{"formula": "hydroxylated α-cristobalite SiO₂(101) (single silanols, 4.9 OH/nm²)", "case": "reaction O-InMe2* + O → O-InMe(CH2)* + OH (hydrogen abstraction by a radical; following O-H* + InMe3 → O-InMe2* + CH4; the grafted In is bonded to one O and one OH of the surface), 1.63 nm² cell", "xc": "r2SCAN+rVV10", "remark": "no other adsorption site was searched", "zero-point energy correction to the adsorption energy before reaction [eV]": 0.03}
{"formula": "clean Ge(001)-2×1", "case": "reaction GeCl2(g) → GeCl2* (addition to dangling bonds; the Ge atom bridges the two sites) at neighbouring atoms of two dimers in one row (bare Ge and bare Ge), 2.56 nm² cell", "xc": "r2SCAN+rVV10", "remark": "one of the step's bonds has already formed", "zero-point energy correction to the adsorption energy before reaction [eV]": 0.02}
{"formula": "hydroxylated bixbyite In₂O₃(111) with 3.4 bridging OH/nm²", "case": "reaction O-H* + In(acac)3 → O-In(acac)2* + Hacac (first ligand exchange), 1.78 nm² cell", "xc": "r2SCAN+rVV10", "zero-point energy correction to the adsorption energy before reaction [eV]": 0.04, "zero-point vibrational energy (ZPVE) correction to the reaction energy between separated reactants and separated products [eV]": 0.02}
{"formula": "hydroxylated m-ZrO₂(001) (7.5 bridging OH nm⁻²)", "case": "reaction O-H* + Ti(OiPr)4 → O-Ti(OiPr)3* + iPrOH (first ligand exchange), 1.07 nm² cell", "xc": "r2SCAN+rVV10", "zero-point energy correction to the adsorption energy before reaction [eV]": 0.00, "zero-point vibrational energy (ZPVE) correction to the reaction energy between separated reactants and separated products [eV]": 0.01}
{"formula": "bare Mo(110) facet", "case": "reaction AlCl3 → AlCl2* + Cl* (dissociative adsorption), 1.12 nm² cell", "xc": "r2SCAN+rVV10", "zero-point energy correction to the adsorption energy before reaction [eV]": 0.01}
{"formula": "uncovered Ir(111) surface", "case": "etch step CHF3(g) → CHF2 (on 1 Ir) + F (on 1 Ir) (CHF3 breaking its C-F bond), 1.02 nm² cell", "xc": "r2SCAN+rVV10", "zero-point correction to the adsorption energy before reaction [eV]": 0.01, "ZPE correction to the reaction energy (separated reactants → product) [eV]": -0.04}
{"formula": "otherwise H-passivated 4H-SiC(0001) surface with bilayer-high steps", "case": "reaction SiCl3CH3(g) → SiCl2CH3* + Cl* (dissociative adsorption) at two neighbouring atoms of a step's edge (bare C and bare C), 2.62 nm² cell", "xc": "r2SCAN+rVV10", "zero-point energy correction to the adsorption energy before reaction [eV]": 0.01, "ZPE correction to the reaction energy, separated reactants → product [eV]": 0.08}
{"formula": "hydroxylated β-Ga2O3(010), with 5.8 terminal OH and 5.8 bridging OH per nm²", "case": "reaction O-GaMe2* + O3 → O-GaMe(OOOMe)* (oxidant's insertion; following O-H* + GaMe3 → O-GaMe2* + CH4; the grafted Ga is bonded to one O and one OH of the surface), 1.37 nm² cell", "xc": "r2SCAN+rVV10", "remark": "an electron probably moves on adsorption; the surface has already gained unpaired spins", "zero-point energy correction to the adsorption energy before reaction [eV]": -0.04}
{"formula": "H-passivated GaN(0001) (2×2) surface with N adatoms", "case": "reaction SiH4(g) + H* → SiH3* + H2(g) (exchange with a surface group; the molecule's Si atom gives one of its own H atoms to the leaving group, and takes the surface's) at a surface N adatom, 1.05 nm² cell", "xc": "r2SCAN+rVV10", "zero-point energy correction to the adsorption energy before reaction [eV]": 0.02, "zero-point vibrational energy (ZPVE) correction to the reaction energy between separated reactants and separated products [eV]": -0.16}
{"formula": "Si₀.₅Ge₀.₅(100)-(2×1) surface, each dimer atom capped by one H", "case": "etch step (*Ge)(*GeH)(*Si)SiH + H2O2(g) → (*Ge)(*Si)SiH(OH) + *GeH(OH) (H2O2 breaking the Si-Ge dimer bond), at a site where one Si atom starts bonded to H at 1.49, Si at 2.36, Ge at 2.40, Ge at 2.45 Å, 1.22 nm² cell", "xc": "r2SCAN+rVV10", "remark": "one random arrangement of the alloy", "zero-point correction to the adsorption energy before reaction [eV]": 0.03, "ZPE correction to the reaction energy (separated reactants → product) [eV]": 0.06}
{"formula": "otherwise H-saturated Si(001)(2×1) containing rebonded SB steps", "case": "reaction SiCl2(g) → SiCl2* (addition to dangling bonds; the Si atom bridges the two sites) at two neighbouring rebonded atoms at a step's foot (bare Si and bare Si), 4.73 nm² cell", "xc": "r2SCAN+rVV10", "remark": "one of the step's bonds has already formed", "zero-point energy correction to the adsorption energy before reaction [eV]": 0.04}
{"formula": "hydroxylated monoclinic HfO2(-111), with 2.3 terminal OH and 2.3 bridging OH per nm²", "case": "etch step HBr(g) → Br (on 1 Hf) + H (on 1 O) (HBr splitting its H-Br bond, starting over Hf and O), 1.31 nm² cell", "xc": "r2SCAN+rVV10", "zero-point correction to the adsorption energy before reaction [eV]": 0.04, "ZPE correction to the reaction energy (separated reactants → product) [eV]": 0.18}